Simulation summary

Formula; Space group; Functional; Remark; Mixing energy relative to Cs2SeF2Cl4 and Cs2SeF2Br4 in the I4/mmm structure [meV atom⁻¹]
Cs2SeF2Br3Cl; No. 42; HSE06 hybrid DFT; doubtful: it includes the strain energy of another functional's geometry; 2.088